First-principles data

According to MACE-MPA-0 (machine-learned potential), Pb2SnS2Se (space group No. 44) has a volume of 27.6 Å^3/atom. According to PET-OMat-S (machine-learned potential), Ni3Pd (space group No. 187) has a volume of 12.1 Å^3/atom. According to PBEsol, Zr3GeO8 (space group No. 12) has a mean Zr-site bond distance (CN = 6) of 2.091 angstrom. According to EAM (force field), CoCu2Al2 (space group No. 44) (remark: doubtful: it relaxed to a cell whose proportions differ from the given one's by over 8%; without LO-TO splitting) has a highest phonon wavenumber at q = 0 (without LO–TO splitting) of 290 cm⁻¹. At the HSEsol level, antiperovskite tetracobalt nitride (at the lattice parameters of Mn4N) shows a total magnetic moment per atom of 1.40 Bohr magnetons per atom. At the PBE level, ZrHf2TiSi4 (space group No. 25) (remark: doubtful: the k-mesh, or the interpolation on it, may be too coarse) shows an electronic DOS in a window of about ±0.2 eV centered on the Fermi energy of 0.443 states/eV per atom. At the SCAN level, MgPtO2 (space group R-3m) (+3% uniaxial strain along [11-20]) shows an electronic DOS in a window of about ±0.2 eV centered on the Fermi energy of 0.809 states/eV per atom and an avg. Fermi velocity vF of 2.510 10⁵ m/s. At the GLLB-SC level, PbCa2F6 (space group No. 164) shows a computed minimum direct energy gap of 7.801 eV. According to PBEsol, YInSc5N7 (space group No. 8) (-2% equibiaxial strain in (001)) has a longest Y bond length in the first coordination shell of 2.369 angstrom and a lattice strain perpendicular to the (001) planes of 1.281 %. At the PBE level, Mo4GaSe8 (space group No. 216) (remark: doubtful) shows an electronic DOS in a window of about ±0.4 eV centered on the Fermi energy of 0.375 states/eV per atom and a spin polarization near the Fermi level of -25.04 %. At the PBE+D3(BJ) level, ReWS4 (space group No. 164) (remark: doubtful) shows an electronic DOS in a window of about ±0.4 eV centered on the Fermi energy of 0.451 states/eV per atom. According to PBE+D3(BJ), CdHgZnSe3 (space group No. 156) has a compression modulus of 53 GPa. According to r2SCAN, rutile TiO2 (space group P42/mnm) (+3% biaxial strain in the (100) plane) has an E(ε) − E(0) of 20.31 meV atom⁻¹ and a mean in-plane stress σ∥ (positive = tensile) of 10.49 GPa. According to SevenNet-l3i5 (machine-learned potential), Ti4PtSi3 (space group No. 6) (+3% [001] uniaxial strain) has an E(ε) − E(0) of 3.405 meV atom⁻¹ and a σ_uniaxial (tensile > 0) of 2.351 GPa. According to PBE, AlPb2BiO6 (space group Fm-3m) has a volume of 13.2 Å^3/atom. According to LDA, FeNbSe4 (space group No. 8) ((100) biaxial strain, ε∥ = +1%, ε⊥ = 0) (remark: doubtful: it includes the strain energy of another functional's geometry) has an E(ε) − E(0) of 4.127 meV atom⁻¹.